Simulation summary

Si (Fd-3m), Ag on Si's site at the Lomer edge dislocation, Burgers vector 1/2⟨110⟩, line along ⟨110⟩, glide plane (001), core structure: 5/7 ring, one defect per 15.4 Å of line; r²SCAN (remark: the crystal between the cell's cores is strongly sheared); dNN(Ag), bulk, q = 0 2.46 Å; Löwdin partial charge of Ag in the bulk for the 0 charge state 0.69 e; Hirshfeld magnetic moment of Ag in the bulk in charge state 0 0.48 μB; ΔV_rel (bulk, q = 0) 4.9 Å³